First-principles data

Compound, System, Functional, Remark, IIR per cell (E ⊥ surface) [km/mol]
clean Si(111)-2×2 with adatoms, "band of the umbrella of SiH3 bonded to Si (one mode per cell) at the reacting site after the step Si2H6(g) → Si2H5* + H* (at an adatom and the nearest rest atom (bare Si and bare Si)), 1.5 nm² surface cell", r2SCAN+rVV10, "not checked against measurements; this method's intensities are noisy on Si and Ge, and weak ones by twofold or more; the product may have lower forms", 21